cubic TiRhCuSn (F-43m, #216), Zr atom occupying a Ti lattice site, site fraction 1/8 / TM (remark: doubtful: it includes the strain energy of another functional's geometry) / substitution energy -0.25 eV
tetragonal TiPt$_5$P (P4/mmm, #123), Cl atom occupying a P lattice site, site fraction 1/4 / PET-OMat-S (machine-learned potential) / substitution energy 3.70 eV
orthorhombic Ti$_2$FePtSb$_2$ (Fdd2, #43), Si atom occupying a Sb lattice site, site fraction 1/8 / DFT (r2SCAN) / substitution energy 0.09 eV
rhombohedral Sc$_3$Rh$_4$Ga (R-3m, #166), Pt atom occupying a Rh lattice site (8-fold site), site fraction 1/16 / DFT (PBEsol) / substitution energy -0.02 eV
KScS2 (R-3m), Cl substituting for S, 1 in 14 / GAM / substitution energy -0.05 eV
rhombohedral Hg$_2$Zn$_5$S$_6$Te (R3m, #160), F atom occupying a S lattice site (site 2 of 6), site fraction 1/18 / SevenNet-0 (machine-learned potential) / substitution energy -1.77 eV
orthorhombic TaRuRhNi (Pmmm, #47), Fe atom occupying a Ru lattice site, site fraction 1/8 / MACE-MPA-0 (machine-learned potential) / substitution energy 0.17 eV
monoclinic W$_4$STe$_7$ (Cm, #8), Cl atom occupying a Te lattice site (site 2 of 7), site fraction 1/14 / r²SCAN+rVV10 / substitution energy 0.21 eV
Cu2Cr3TaS8 (P2/m), Co substituting for Cu, 1 in 4 / DFT (r2SCAN) (remark: not the ground state) / substitution energy -0.10 eV
hexagonal Ti$_2$Sn (P6$_3$/mmc, #194), Fe atom occupying a Sn lattice site, site fraction 1/12 / PET-OMat-S (machine-learned potential) / substitution energy 0.48 eV
cubic Pd$_{13}$Te$_3$ (Fd-3m, #227), Ni atom occupying a Pd lattice site (next to 1 Te), site fraction 1/26 / DFT (PBEsol) / substitution energy 0.47 eV
La10Ge3As3 (P-62m), Pb substituting for Ge, 1 in 6 / SOGGA (remark: doubtful: it includes the strain energy of another functional's geometry) / substitution energy 0.59 eV
cubic Ti$_3$Ga$_2$N (P4$_1$32, #213), S atom occupying a N lattice site, site fraction 1/4 / r²SCAN+SOC / substitution energy 0.76 eV
tetragonal TaPd (P4/nmm, #129), Li atom occupying a Pd lattice site, site fraction 1/16 / r²SCAN+SOC / substitution energy 1.39 eV
tetragonal ZrTi$_2$Mo (P4/mmm, #123), W atom occupying a Ti lattice site, site fraction 1/16 / mBEEF (remark: doubtful: it includes the strain energy of another functional's geometry) / substitution energy 0.01 eV
rhombohedral Pb$_2$AsI (R3m, #160), S atom occupying an As lattice site, site fraction 1/7 / PET-OMat-S (machine-learned potential) / substitution energy -0.60 eV
tetragonal Cs$_2$Cd$_2$AsBi (P4mm, #99), Ga atom occupying a Cd lattice site, site fraction 1/8 / MACE-MPA-0 (machine-learned potential) / substitution energy 0.13 eV
hexagonal LaPtAs (P-6m2, #187), Ba atom occupying a La lattice site, site fraction 1/12 / PET-MAD-S 1.6 (machine-learned potential) / substitution energy 1.12 eV
orthorhombic Y$_2$Ni$_4$ZnGe$_3$ (C222, #21), Cu atom occupying a Ni lattice site (site 2 of 3), site fraction 1/12 / DFT (PBEsol) / substitution energy 0.43 eV
orthorhombic Zn$_6$SeTe$_5$ (Pmm2, #25), Al atom occupying a Zn lattice site (site 1 of 4), site fraction 1/12 / MACE-MPA-0 (machine-learned potential) / substitution energy 0.42 eV
rhombohedral Cd$_3$HgS$_3$Se (R3m, #160), Bi atom occupying a Hg lattice site, site fraction 1/4 / DFT (PBEsol) (remark: doubtful: two programs disagree under PBEsol) / substitution energy 0.95 eV
vanadium aluminium carbide MAX phase, Mo atom occupying an Al lattice site, site fraction 1/8 / DFT (PBEsol) / substitution energy 1.28 eV
TiPtTe4 (P-3m1), Bi substituting for Te (next to 3 Ti), 1 in 16 / SevenNet-l3i5 (machine-learned potential) (remark: doubtful: it includes the strain energy of another functional's geometry) / substitution energy 1.42 eV
monoclinic RbIn$_5$S$_8$ (C2/m, #12), I atom occupying a S lattice site (site 4 of 4), site fraction 1/16 / DFT (r2SCAN) / substitution energy 1.13 eV
Gd3Cu3Sb4 (I-43d), Si substituting for Sb, 1 in 16 / DFT (PBEsol) / substitution energy 1.03 eV
NbHfBa₂O₆ (I4/mmm), substitutional phosphorus on the oxygen site (PO), substitution level 1/18 / SevenNet-0 (machine-learned potential) / substitution energy 5.75 eV
rocksalt manganese mononitride, Bi atom occupying a Mn lattice site, site fraction 1/16 / DFT (r2SCAN) (remark: not the ground state; doubtful) / substitution energy 5.23 eV
cubic CuSbTe (P2$_1$3, #198), I atom occupying a Te lattice site, site fraction 1/8 / DFT (PBEsol) / substitution energy 0.24 eV
cubic UNi$_4$In (F-43m, #216), Ge atom occupying an In lattice site, site fraction 1/4 / DFT (PBEsol) / substitution energy -0.26 eV
tetragonal Co$_2$AgS$_4$ (I4$_1$/amd, #141), Se atom occupying a S lattice site, site fraction 1/16 / DFT (PBEsol) / substitution energy 0.31 eV
rhombohedral MgCdHg$_3$S$_5$ (R3m, #160), Br atom occupying a S lattice site (next to 1 Cd and 3 Hg), site fraction 1/20 / DFT (PBEsol) (remark: doubtful) / substitution energy 0.05 eV
orthorhombic Y$_5$Rh$_2$Au (Fmmm, #69), In atom occupying an Au lattice site, site fraction 1/4 / DFT (r2SCAN) / substitution energy 0.51 eV